Simulation summary

With GGA-PBE, we obtain for Pt$_3$Pd$_5$Ge$_8$ in Pm (biaxial ε$_∥$ = +0.5%, (100) plane) a longest Pd–neighbour distance in the first coordination sphere of 3.044 Å and an out-of-plane strain ε$_⊥$ for the (100) orientation of -0.556 %.
Calculations on B20 RuGe in P213 (-3% uniaxial strain along [110]) with PET-MAD-S 1.6 (machine-learned potential) yield a strain energy of 7.050 meV per atom and an applied uniaxial stress (σ > 0 for tension) of -5.409 GPa.
Calculations on WMoIrO9 in P4mm (at 6 GPa) with GGA-PBEsol (remark: doubtful: the average over energy may be far from the value at the Fermi level itself, and can even change the other way) yield an electronic DOS in a window of about ±0.4 eV centered on the Fermi energy of 0.279 states/eV per atom.
Calculations on Si$_3$P$_4$ in P6$_3$ with GGA-PBE yield a ρ of 2.276 g/cm3, an average nearest-neighbor distance ⟨d$_{NN}$⟩ of 2.253 Å, a unit-cell parameter a of 9.788 Å, a lattice constant c of 3.660 Å and a shortest Si–X distance (X any atom) of 2.247 Å.
With PET-MAD-S 1.6 (machine-learned potential), we obtain for SnPbSi in P3m1 (remark: doubtful: it relaxed to a cell whose proportions differ from the given one's by over 8%) a K$_0$ of 45 GPa.
With revPBE, we obtain for TaHfSi$_2$ in Pmmn (remark: doubtful: it includes the strain energy of another functional's geometry) a formation energy of -0.33 eV/atom.
Calculations on body-centered cubic Co with MEAM (force field) (remark: doubtful: the cell is unstable against strain in DFT) yield a K$_0$ of 197 GPa. Experimentally, Co (P63/mmc) has a bulk modulus of 191.4 GPa (300 K).
With SevenNet-0 (machine-learned potential), we obtain for Ti3Fe5 in Im-3m (-3% biaxial strain in the (001) plane) a V/N of 12.3 Å³ per atom.
With TPSS, we obtain for cubic BaMoO$_3$ (biaxial ε$_∥$ = -2%, (110) plane) (remark: doubtful: the k-mesh, or the interpolation on it, may be too coarse) an electronic DOS in a window of about ±0.2 eV centered on the Fermi energy of 0.360 states/eV per atom.
Calculations on CaCu5-type LaCo$_5$ with GGA-PBEsol yield a net spin moment of 1.16 μ_B/atom. In the lab, it shows a saturation moment per atom of 1.18 μB (CaCu5 type, 4.2 K).
With PET-OMAD-S (machine-learned potential), we obtain for GaAl$_2$N$_3$ in Cm (biaxial ε$_∥$ = -1.5%, (010) plane) a V/N of 10.6 Å³ per atom.
With PBE+U, we obtain for Rb$_4$BaV$_5$O$_{15}$ in C2/m a net spin moment of 0.04 μ_B/atom.